DFT results

HSE06 on r2SCAN geometries gives an O atom (bonded to 2 In, 1 Ga and 1 Zn; 3.05 Å from the defect) at an O vacancy (charge 0; the missing O was bonded to 2 In and 1 Zn; nearest metals Zn at 1.6 Å, In at 1.9 Å, In at 1.9 Å, Ga at 3.3 Å and Zn at 3.6 Å) in amorphous InGaZnO4 quenched at 3 K/ps (remark: such values missed their lab check; a learned potential made the glass) a quadrupole coupling C_Q of ¹⁷O of 2.84 MHz.